* Cd4Hg2SeSTe4 in C2: rev-vdW-DF2 mixing energy relative to Cd2HgSTe2 and Cd2HgSeTe2 in the Imm2 structure -0.237 meV/atom